Compound; Symmetry; Functional; Calculated band gap [eV]
SrBe3O4; P-62c; DD-r²SCANH with spin-orbit coupling; 7.40
LiAcMo6Se6S2; P1, triclinic; HSE06; 1.57